DFT results

Crystal & Space group & Case & Functional & Remark & Result \\
\hline
alpha-Al2O3 & R-3c & Te on O's site, net spin 0 μB at charge +6 and 1 μB at charge +5 & DD-r2SCAN & it has rearranged away from the named sites; the same atoms are lower as another defect; an unsure charge correction; such barriers missed their lab check, and real ones can be far lower & hole capture barrier E$_b$ (classical, CCD, initial charge state q = +5) 0.12 eV; Marcus-theory energy barrier to hole capture, initial charge +5 0.01 eV \\
the gas-phase oxidative addition RhCl3 + CH3CH2I → Rh(C2H5)Cl3I & - & - & PBE0-D3(BJ)//ωB97X-D3(BJ) & the same calculation in ωB97M-V missed its lab check on activation energies; a ground state's spin is unsure; backside and radical paths weren't searched & TS enthalpy relative to isolated reactants (triplet surface, T = 298 K) 6.7 kJ mol⁻¹ \\
Ru(0001), with a quarter layer of O in hcp hollows (2×2) & - & band of the antisymmetric deformation of CH3 bonded to N (the lower in wavenumber of 2 such; one mode per cell) at the reacting site after the step Ti(NMe2)4 → Ti(NMe2)3* + NMe2*, 1.0 nm² cell & rev-vdW-DF2 & not checked against measurements; the product may have lower forms & IR band intensity per simulation cell (electric field along the surface normal) 0.0 km/mol \\
MIM structure with a monoclinic HfO$_2$(010) dielectric and TiN(001) electrodes & - & O atom (bonded to 2 Hf at 2.01 to 2.04 Å and 1 Ti at 2.14 Å; 3.0 Å from the defect's centre; 2.1 Å into the monoclinic HfO2(010) from the electrode's outer plane) at Al on Hf's site (3.3 Å into the monoclinic HfO2(010) from the electrode's outer plane) in a stack & LAK ΔSCF on r2SCAN geometries & atoms' shifts narrowly missed their lab check; one small model of the interface; the stack has a lower, rebuilt form; the oxide's binding energies are probably too high & O 1s core-electron binding energy (CEBE) from the Fermi level, with one-line calibration to experiment 530.86 eV \\
clean Ir(111) & - & gain peak (mostly the antisymmetric C-H stretch of CH3 bonded to N) in the infrared difference spectrum (after less before, reacting groups only, field normal to the surface, 20 cm-1 line width) of the step Hf(NMe2)4 → Hf(NMe2)3* + NMe2*, cell covering 1.0 square nanometres & r2SCAN+rVV10 & not checked against measurements; the product may have lower forms & per-cell gain in infrared absorption intensity, given as that of one equally tall line 14 km/mol \\
Pt2Al3 & P-3m1 & free-standing 1.18 nm diameter [2-1-10] nanowire, 29 atoms per repeat, as Al17Pt12, 300 K, current along the wire & PBEsol + non-self-consistent spin-orbit coupling on rescaled r2SCAN geometries & not checked against measurements; partly reconstructed from the ideal cut & ballistic Landauer conductance 5.30 G₀; G$_{ballistic}$/A 0.375 ×10¹⁵ S/m²; ratio of ballistic conductance per cross-sectional area to that of the bulk 0.785; σ/σ$_{bulk}$ (same constant τ) 0.391 \\
LaCu2Si2 & I4/mmm & (111) top surface, current in that plane and perpendicular to [1-10], single crystal with fully diffuse surfaces & r2SCAN + a Boltzmann size-effect model & not checked against measurements; its bulk resistivity comes from a calculation that missed its lab check & ρ(295 K) of a square wire, w = h = 5 nm 37.4 μΩ·cm; ρ(295 K) of a square wire, w = h = 10 nm 24.9 μΩ·cm; ρ(295 K) of a square wire, w = h = 20 nm 18.4 μΩ·cm \\
splitting of CCHCHCHCC* into CCHCHCHC* + C* on Si-terminated TiSi(210) (b < c < a axis setting) & - & - & harmonic transition-state theory on optB88-vdW//rev-vdW-DF2 & the same calculation in rev-vdW-DF2 missed its lab check on barriers & log10 of the forward rate constant in s⁻¹ at 200 °C 0.7; log10 of the forward rate constant in s⁻¹ at 300 °C 2.9; log10 of the forward rate constant in s⁻¹ at 400 °C 4.4 \\
rupture of the Si–O linkage of Si(OH)$_3$–OSi(CH$_3$)$_3$ by aqueous HF accompanied by H$_3$O⁺, as a cluster model of a silylated oxide or low-k film & - & associative reaction path, 1 M etchant as a preformed complex, 3 added explicit waters & PBE0-D3(BJ)/SMD//B3LYP-D4 & this method missed its lab check & free energy of adduct intermediate IM3 with respect to the isolated reactants at 25 °C 37.3 kJ mol⁻¹; free energy of the Si–O bond-breaking transition state TS4 relative to the isolated reactants at 25 °C 40.9 kJ mol⁻¹; free energy of the product complex with respect to the isolated reactants at 25 °C 12.0 kJ mol⁻¹ \\
(001)-oriented polar orthorhombic Hf$_{0.5}$Zr$_{0.5}$O$_2$ (space group Pca2_1) between short-circuited (110)-oriented chromium electrodes & - & 8 cation planes thick, ordered alloy, bcc Cr strained to fit the film, abrupt single-domain model, polarization counted from cubic fluorite, polarized from bottom to top, with one O moved from the film's outermost layer into the electrode at the bottom interface, one per 79 Å², neutral cell & LDA on r2SCAN+rVV10 geometries & the same calculation in r2SCAN+rVV10 missed its lab check; the electrode is strained by up to 5.4% & O transfer energy from the film into the electrode 2.63 eV \\
amorphous In-Ga-O with In:Ga = 1:2 & - & O atom (neighbours Ga at 1.88 Å (which has 5 O), Ga at 2.08 Å (5 O), In at 2.17 Å (5 O), In at 2.34 Å (5 O); 1.56 Å from the defect) at an O vacancy (charge +2; the missing O was bonded to 2 In and 1 Ga; nearest metals Ga at 2.0 Å, In at 2.1 Å, In at 2.5 Å, In at 3.0 Å and In at 3.2 Å) & r²SCAN & not checked against measurements; a learned potential made the glass; without the cell's charged background, about 0.2 eV higher per unit of positive charge; with the core hole its sign may differ & initial-state contribution to the O 1s binding energy shift from the average over O atoms in the defect-free film 0.83 eV; defect-induced initial-state shift in the O 1s binding energy of the same atom 0.79 eV \\
the reactant complex of the gas-phase protolysis TiF4 + CH3C(O)OH → Ti(CH3C(O)O)F3 + HF & - & singlet & ωB97X-D3(BJ) & - & S − S(separated reactants) at 298 K and 1 bar -152.0 J/(mol K); Hirshfeld charge of the first reactant fragment -0.19 e \\